Ga7AlN6P2 (P3m1, trigonal), S_P center (next to 1 Al and 3 Ga), 1 out of 8 / r2SCAN+SOC (remark: doubtful: it includes the strain energy of another functional's geometry) / substitution energy: -0.44 eV
InGa3P3As (Amm2, orthorhombic), Sn_Ga center (next to 1 As and 3 P), 1 out of 12 / r2SCAN+rVV10 (remark: doubtful) / substitution energy: 1.77 eV